Simulation summary

According to GGA-PBEsol, CoNiSi₂Ge₂ [R3m] (4 + 4 superlattice) has an electronic density of states near the Fermi level (within about 0.4 eV) of 0.277 states/eV per atom.

According to PBEsol+D3(BJ), a sheet of BiSbSe₂Te (two layers, parallel, Se over Se) has a VBM depth below vacuum of 5.26 eV.